Relaxed structures from a DFT study of Nb on Sn's site in free-standing monolayer 1T-SnS2

They can include metastable forms and reference structures, such as a clean host or a free molecule. Learned potentials proposed many of the starting structures, and made any amorphous part.

A slab (NbS72Sn35, charge +1), relaxed in rev-vdW-DF2:
108
Lattice="22.0974 0 0 -11.0487 19.1369 0 0 0 19" pbc="T T F"
S 5.517 1.07 7.921
S 9.207 1.053 7.928
S 12.896 1.052 7.936
S 16.581 1.069 7.938
S 3.683 4.245 7.927
S 11.051 4.249 7.906
S 18.413 4.243 7.937
S 7.368 4.255 7.908
S 14.732 4.253 7.918
S 5.513 7.446 7.933
S 9.205 7.444 7.904
S 12.895 7.442 7.906
S 16.585 7.443 7.936
S 7.357 10.641 7.933
S 11.048 10.629 7.909
S 14.74 10.638 7.929
S 9.214 13.827 7.93
S 12.88 13.824 7.922
S -0.002 4.194 8.012
S -1.827 7.428 7.977
S 1.826 7.429 7.975
S -3.674 10.634 7.966
S 0.001 10.629 7.985
S 3.675 10.636 7.97
S -5.527 13.839 7.964
S -1.84 13.82 7.979
S 1.844 13.821 7.985
S 5.528 13.841 7.976
S -7.417 17.04 7.999
S -3.7 17.004 7.963
S 0.003 17.001 7.966
S 3.703 17.005 7.978
S 7.415 17.041 8.014
S 1.65 0.955 8.209
S 20.442 0.955 8.215
S 11.047 17.229 8.209
Sn 3.709 0.047 9.413
Sn 7.374 0.002 9.421
Sn 11.049 -0.001 9.428
Sn 14.725 0.002 9.437
Sn 18.391 0.046 9.432
Sn 1.896 3.188 9.421
Sn 5.551 3.204 9.402
Sn 9.215 3.192 9.395
Sn 12.883 3.191 9.402
Sn 16.547 3.204 9.417
Sn 20.203 3.187 9.429
Sn 3.689 6.384 9.43
Sn 7.372 6.384 9.396
Sn 11.049 6.379 9.388
Sn 14.726 6.384 9.402
Sn 18.409 6.384 9.436
Sn -5.524 9.569 9.429
Sn 5.524 9.569 9.431
Sn 9.206 9.561 9.397
Sn 12.892 9.561 9.395
Sn 11.048 12.729 9.404
Sn 7.364 12.751 9.431
Sn 14.733 12.75 9.422
Sn 9.235 15.904 9.425
Sn 12.862 15.902 9.415
Sn 0 6.375 9.479
Sn -1.84 9.568 9.464
Sn 1.841 9.568 9.465
Sn -3.682 12.759 9.457
Sn 0 12.758 9.474
Sn 3.683 12.759 9.465
Sn -5.527 15.949 9.464
Sn -1.842 15.946 9.457
Sn 1.842 15.946 9.465
Sn 5.528 15.949 9.481
Nb 0.002 0 10.114
S 3.705 2.136 10.927
S 7.369 2.133 10.891
S 11.046 2.135 10.894
S 14.726 2.134 10.904
S 18.394 2.139 10.941
S -1.851 5.285 10.935
S 1.854 5.283 10.93
S 5.534 5.313 10.895
S 9.209 5.317 10.877
S 12.886 5.318 10.881
S 16.563 5.316 10.904
S -3.69 8.498 10.929
S 3.69 8.495 10.928
S 7.374 8.5 10.893
S 11.049 8.503 10.877
S 14.723 8.503 10.894
S -5.537 11.696 10.922
S 5.537 11.693 10.929
S 9.214 11.687 10.896
S 12.886 11.689 10.892
S -7.397 14.891 10.919
S -3.693 14.89 10.945
S 7.399 14.889 10.932
S 11.052 14.86 10.929
S -5.545 18.098 10.918
S -1.849 18.084 10.921
S 1.844 18.083 10.93
S 5.545 18.098 10.936
S 0 8.496 10.956
S -1.848 11.693 10.95
S 1.846 11.692 10.954
S -0.002 14.89 10.951
S 3.69 14.888 10.957
S 0.001 2.117 11.096
S -9.211 18.076 11.089
S 9.214 18.075 11.095

A slab (NbS72Sn35, net moment 1 μB), relaxed in rev-vdW-DF2:
108
Lattice="22.0974 0 0 -11.0487 19.1369 0 0 0 19" pbc="T T F"
S 5.518 1.07 7.923
S 9.202 1.056 7.913
S 12.892 1.057 7.905
S 16.576 1.067 7.897
S -0.003 4.238 7.943
S 3.686 4.247 7.927
S 18.412 4.248 7.896
S 7.366 4.255 7.908
S 11.05 4.251 7.899
S 14.731 4.253 7.897
S -1.832 7.438 7.918
S 1.838 7.438 7.923
S 5.52 7.441 7.912
S 9.207 7.442 7.903
S 12.892 7.442 7.899
S 16.579 7.443 7.905
S -3.685 10.641 7.92
S -0.002 10.636 7.921
S 3.677 10.635 7.916
S 7.365 10.636 7.913
S 11.046 10.63 7.908
S 14.735 10.639 7.913
S -5.537 13.843 7.943
S -1.851 13.826 7.929
S 1.837 13.82 7.922
S 5.526 13.826 7.923
S 9.214 13.821 7.927
S 12.881 13.822 7.923
S -3.709 17.011 7.943
S -0.01 17.008 7.921
S 3.691 17.004 7.918
S 7.376 17.02 7.943
S -7.422 17.043 8.004
S 20.418 0.969 8.117
S 1.674 0.947 8.153
S 11.066 17.213 8.153
Sn 7.368 0.006 9.411
Sn 11.051 0 9.396
Sn 18.42 0.028 9.374
Sn 3.697 0.051 9.433
Sn 1.861 3.188 9.432
Sn 5.538 3.204 9.406
Sn 9.214 3.191 9.389
Sn 12.893 3.188 9.383
Sn 16.571 3.191 9.386
Sn 20.234 3.171 9.373
Sn -3.679 6.375 9.39
Sn 0.002 6.372 9.417
Sn 3.684 6.384 9.405
Sn 7.369 6.383 9.393
Sn 11.051 6.378 9.385
Sn 14.734 6.377 9.383
Sn -5.523 9.566 9.396
Sn -1.841 9.567 9.403
Sn 1.84 9.568 9.404
Sn 5.522 9.57 9.397
Sn 9.205 9.564 9.393
Sn 12.892 9.562 9.389
Sn 11.043 12.739 9.406
Sn -3.687 12.762 9.415
Sn -0.002 12.759 9.409
Sn 3.683 12.759 9.404
Sn 7.362 12.754 9.405
Sn 14.728 12.753 9.411
Sn -1.847 15.949 9.415
Sn 1.842 15.948 9.403
Sn 5.531 15.949 9.417
Sn 9.218 15.931 9.432
Sn 12.853 15.909 9.431
Sn 3.688 19.135 9.39
Sn -5.537 15.955 9.455
Nb -10.965 19.089 9.951
S 3.735 2.135 10.935
S 7.379 2.136 10.884
S 11.056 2.129 10.874
S 14.733 2.128 10.87
S 18.409 2.13 10.891
S -1.848 5.298 10.877
S 1.856 5.333 10.905
S 5.534 5.325 10.887
S 9.214 5.318 10.873
S 12.893 5.314 10.867
S 16.572 5.314 10.87
S -3.686 8.498 10.881
S -0.001 8.504 10.892
S 3.686 8.507 10.887
S 7.371 8.502 10.879
S 11.05 8.499 10.873
S 14.733 8.497 10.874
S -5.529 11.692 10.892
S -1.844 11.694 10.892
S 1.841 11.695 10.89
S 5.525 11.691 10.887
S 9.204 11.682 10.888
S 12.888 11.679 10.884
S 11.068 14.835 10.934
S -7.389 14.875 10.918
S -3.683 14.884 10.912
S -0.001 14.887 10.892
S 3.683 14.885 10.892
S 7.358 14.863 10.905
S -5.527 18.098 10.919
S -1.841 18.079 10.892
S 1.846 18.08 10.881
S 5.536 18.088 10.878
S -0.001 2.116 10.968
S 9.215 18.079 10.966
S -9.193 18.065 11.104

A slab (NbS72Sn35, charge -1, net moment 2 μB), relaxed in rev-vdW-DF2:
108
Lattice="22.0974 0 0 -11.0487 19.1369 0 0 0 19" pbc="T T F"
S 5.538 1.061 8.011
S 9.208 1.059 8.013
S 12.89 1.059 8.014
S 16.559 1.061 8.013
S 0 4.272 8.008
S 3.689 4.265 8.011
S 7.368 4.254 8.01
S 11.049 4.252 8.012
S 14.729 4.254 8.012
S 18.409 4.265 8.012
S -1.839 7.447 8.015
S 1.839 7.447 8.015
S 5.522 7.445 8.013
S 9.207 7.443 8.013
S 12.891 7.443 8.013
S 16.576 7.445 8.014
S -3.68 10.634 8.014
S 0 10.636 8.015
S 3.68 10.634 8.014
S 7.362 10.634 8.015
S 11.049 10.629 8.013
S 14.735 10.633 8.015
S -5.519 13.821 8.017
S -1.838 13.82 8.016
S 1.839 13.82 8.016
S 5.519 13.821 8.018
S 9.199 13.81 8.014
S 12.898 13.81 8.013
S -7.349 17.001 8.009
S -3.68 17.006 8.016
S 0.001 17.007 8.015
S 3.68 17.006 8.017
S 7.349 17.001 8.011
S 1.776 1.025 8.059
S 20.321 1.025 8.059
S 11.049 17.085 8.06
Nb 0 0 9.502
Sn 3.669 0 9.5
Sn 7.361 0 9.498
Sn 11.049 0 9.498
Sn 14.737 0 9.5
Sn 18.429 0 9.501
Sn -1.834 3.177 9.5
Sn 1.834 3.177 9.499
Sn 5.518 3.186 9.491
Sn 9.205 3.188 9.496
Sn 12.893 3.188 9.497
Sn 16.58 3.186 9.493
Sn -3.68 6.374 9.498
Sn 0 6.371 9.503
Sn 3.681 6.374 9.497
Sn 7.363 6.378 9.496
Sn 11.049 6.379 9.495
Sn 14.734 6.377 9.497
Sn -5.524 9.568 9.498
Sn -1.841 9.566 9.498
Sn 1.842 9.565 9.498
Sn 5.525 9.568 9.498
Sn 9.207 9.572 9.498
Sn 12.89 9.571 9.498
Sn -7.368 12.763 9.5
Sn -3.685 12.76 9.499
Sn 0 12.758 9.499
Sn 3.686 12.759 9.5
Sn 7.369 12.763 9.501
Sn 11.049 12.766 9.495
Sn -1.844 15.949 9.499
Sn 1.844 15.949 9.5
Sn -9.214 15.96 9.501
Sn -5.531 15.951 9.505
Sn 5.531 15.951 9.507
Sn 9.214 15.96 9.502
S 0 2.052 10.942
S -9.271 18.111 10.942
S 9.272 18.112 10.943
S 3.701 2.137 10.989
S 7.37 2.131 10.98
S 11.048 2.131 10.981
S 14.728 2.131 10.981
S 18.397 2.137 10.991
S -1.85 5.328 10.985
S 1.85 5.328 10.985
S 5.53 5.317 10.98
S 9.211 5.318 10.979
S 12.887 5.318 10.98
S 16.567 5.317 10.981
S -3.686 8.504 10.982
S 0 8.509 10.984
S 3.687 8.504 10.982
S 7.369 8.503 10.982
S 11.049 8.501 10.98
S 14.728 8.503 10.982
S -5.527 11.692 10.983
S -1.841 11.694 10.982
S 1.842 11.694 10.983
S 5.527 11.691 10.983
S 9.21 11.689 10.983
S 12.888 11.689 10.982
S -7.359 14.871 10.987
S -3.68 14.883 10.985
S 0 14.885 10.983
S 3.68 14.883 10.986
S 7.36 14.871 10.988
S 11.049 14.864 10.992
S -5.509 18.076 10.986
S -1.84 18.078 10.982
S 1.84 18.078 10.983
S 5.509 18.076 10.988

A slab (NbS72Sn35, charge -2, net moment 3 μB), relaxed in rev-vdW-DF2:
108
Lattice="22.0974 0 0 -11.0487 19.1369 0 0 0 19" pbc="T T F"
S 5.542 1.07 8.007
S 9.213 1.062 8.011
S 12.886 1.062 8.012
S 16.558 1.069 8.009
S 11.049 4.242 8.006
S -0.001 4.283 8.006
S 3.697 4.264 8.007
S 7.369 4.254 8.009
S 14.729 4.254 8.009
S 18.401 4.263 8.008
S 5.526 7.447 8.01
S 9.199 7.447 8.005
S 12.899 7.447 8.005
S 16.571 7.447 8.011
S -1.834 7.452 8.017
S 1.834 7.453 8.017
S -3.676 10.635 8.018
S 0 10.628 8.018
S 3.676 10.636 8.019
S 7.362 10.628 8.011
S 11.049 10.629 8.01
S 14.736 10.628 8.011
S -5.512 13.822 8.017
S -1.845 13.823 8.018
S 1.845 13.823 8.019
S 5.512 13.822 8.019
S 9.205 13.803 8.008
S 12.893 13.803 8.008
S -7.34 16.996 8.007
S -3.677 16.999 8.017
S 0 17.003 8.019
S 3.678 16.999 8.018
S 7.34 16.996 8.008
S 1.779 1.029 8.061
S 20.318 1.029 8.061
S 11.048 17.082 8.063
Nb 0.001 -0.001 9.498
Sn 3.672 0.001 9.501
Sn 7.362 0 9.5
Sn 11.049 0 9.5
Sn 14.737 0 9.501
Sn 18.428 0 9.503
Sn -1.834 3.178 9.502
Sn 1.834 3.18 9.501
Sn 5.518 3.186 9.491
Sn 9.205 3.188 9.494
Sn 12.893 3.188 9.495
Sn 16.58 3.186 9.492
Sn -3.68 6.374 9.5
Sn 0 6.372 9.509
Sn 3.681 6.375 9.499
Sn 7.364 6.378 9.494
Sn 11.049 6.379 9.492
Sn 14.734 6.378 9.494
Sn -5.524 9.568 9.499
Sn -1.841 9.566 9.504
Sn 1.841 9.566 9.504
Sn 5.524 9.568 9.499
Sn 9.208 9.571 9.494
Sn 12.89 9.571 9.494
Sn -7.368 12.762 9.5
Sn -3.685 12.759 9.505
Sn 0 12.758 9.506
Sn 3.685 12.759 9.505
Sn 7.368 12.762 9.501
Sn 11.049 12.765 9.492
Sn -1.843 15.948 9.505
Sn 1.844 15.948 9.505
Sn -9.211 15.957 9.502
Sn -5.529 15.951 9.508
Sn 5.53 15.951 9.51
Sn 9.212 15.957 9.502
S 0 2.055 10.94
S -9.27 18.111 10.94
S 9.27 18.11 10.941
S 3.708 2.142 10.993
S 7.371 2.138 10.981
S 11.049 2.134 10.98
S 14.726 2.138 10.983
S 18.39 2.142 10.995
S -1.844 5.334 10.993
S 1.844 5.335 10.993
S 5.537 5.315 10.981
S 9.204 5.314 10.98
S 12.893 5.314 10.98
S 16.56 5.315 10.982
S -3.686 8.509 10.988
S 0 8.509 10.99
S 3.686 8.509 10.988
S 7.372 8.501 10.98
S 11.049 8.509 10.98
S 14.725 8.501 10.98
S -5.522 11.689 10.988
S -1.85 11.69 10.993
S 1.85 11.69 10.993
S 5.522 11.689 10.989
S 9.214 11.684 10.983
S 12.883 11.684 10.982
S -7.35 14.872 10.994
S -3.68 14.882 10.99
S 0 14.894 10.993
S 3.679 14.882 10.991
S 7.351 14.872 10.994
S 11.048 14.855 10.995
S -5.506 18.067 10.993
S -1.836 18.075 10.988
S 1.836 18.075 10.989
S 5.508 18.067 10.994
